Within RPBE//r2SCAN+rVV10, the reaction O-SiMe2(NMe2)* + O3 → O-SiMe(NMe2)(OOOMe)* (oxidant's insertion; following O-H* + SiMe2(NMe2)2 → O-SiMe2(NMe2)* + HNMe2; the grafted Si is bonded to one O of the surface) on α-cristobalite SiO2(101) with single silanols (one OH per surface Si) at 4.9 per nm² (1.63 nm² surface cell) (remark: not checked against measurements) is found to have a precursor-state adsorption energy before reaction (negative = bound) of 0.26 eV and a reaction energy relative to the separated reactants of -1.98 eV.